Computed values

CBrN (Pmmn, no. 59), (010)-plane biaxial strain: -1.6%
functional: DD-r2SCANH
calculated band gap: 8.59 eV

Ag2CuSn (P4/mmm, no. 123)
functional: HSE
calculated band gap: 0.00 eV